First-principles data

r²SCAN+rVV10 run on Cs3LaThSnS6 [P6322], (10-10) surface finished: E_surf = 0.50 J/m2
DFT-HSE06 run on Ca₃Cu₂ZnAs₃ [No. 189] finished: crystal density = 4.76 g/cc